DFT-LDA gives S substituting for Se (site 2 of 2) in AlSe in P-6m2 (1 in 16) (remark: doubtful: it includes the strain energy of another functional's geometry) a substitutional energy of -0.51 eV.

MACE-MPA-0 (machine-learned potential) predicts that tin incorporated on the gallium sublattice (SnGa) in zinc blende gallium antimonide in F-43m, no. 216 (substitution level 1/16) has a substitutional energy of 0.46 eV.

DFT-LDA predicts that tantalum incorporated on the niobium sublattice (TaNb) in AlB2-type niobium diboride in P6/mmm, no. 191 (doped at 1 in 8, biaxially strained by +1.2% in the (0001) plane) (remark: doubtful: it includes the strain energy of another functional's geometry) has a substitutional energy of 0.22 eV.

DFT (PBE) gives N substituting for C in Ge7C in P-43m (1 in 4) (remark: doubtful: it includes the strain energy of another functional's geometry) a substitutional energy of -0.53 eV.

MACE-MPA-0+D3(BJ) (machine-learned potential) gives titanium incorporated on the indium sublattice (TiIn) in chalcopyrite copper indium diselenide in I-42d, no. 122 (substitution level 1/8) a substitutional energy of -0.65 eV.

SevenNet-0 (machine-learned potential) gives Cl substituting for Te in PdTe2 in Pa-3 (1 in 16) (remark: doubtful: it includes the strain energy of another functional's geometry) a substitutional energy of -0.18 eV.

PET-OMAD-S (machine-learned potential) predicts that P substituting for Se (next to 2 Ge and 1 Sn) in SnGeSe4 in P2/m (1 in 16) (remark: doubtful: it includes the strain energy of another functional's geometry) has a substitutional energy of 1.50 eV.

MACE-MPA-0 (machine-learned potential) gives Al substituting for Si in diamond cubic Si in Fd-3m (1 in 32) a substitutional energy of 0.50 eV.

DFT (PBE) gives indium incorporated on the zinc sublattice (InZn) (site 1 of 5) in ordered ZnSe0.4Te0.6 in Cm, no. 8 (substitution level 1/15) a substitutional energy of 1.18 eV.

r2SCAN meta-GGA gives arsenic incorporated on the silicon sublattice (AsSi) (site 3 of 4) in ordered Sn0.2Ge0.4Si0.4 in Cm, no. 8 (substitution level 1/12) (remark: doubtful) a substitutional energy of 0.15 eV.

RPBE gives Cl substituting for Se (site 2 of 5) in Cd3Mg3SSe5 in P3m1 (1 in 20) (remark: doubtful: it includes the strain energy of another functional's geometry) a substitutional energy of 0.50 eV.

DFT (PBE) predicts that phosphorus incorporated on the sulfur sublattice (PS) in β-sodium disulfide (doped at 1 in 16, biaxially strained by +1% in the (0001) plane) (remark: doubtful: it includes the strain energy of another functional's geometry) has a substitutional energy of 1.73 eV.

DFT-LDA predicts that As substituting for Se (next to 3 Sn) in TaSnSe4 in P-3m1 (1 in 16) (remark: doubtful: it includes the strain energy of another functional's geometry) has a substitutional energy of 1.21 eV.

MACE-MPA-0 (machine-learned potential) gives O substituting for N (next to 3 Hf and 3 Zr) in Hf2Zr2CN3 in R3m (1 in 12) a substitutional energy of -1.39 eV.

SevenNet-l3i5 (machine-learned potential) predicts that oxygen incorporated on the carbon sublattice (OC) in CNZr2 in P4/mmm, no. 123 (substitution level 1/8) has a substitutional energy of -3.60 eV.

PET-OMat-S+D3(BJ) (machine-learned potential) predicts that titanium incorporated on the aluminum sublattice (TiAl) in Al2N3Y in P-3m1, no. 164 (substitution level 1/8) has a substitutional energy of -0.89 eV.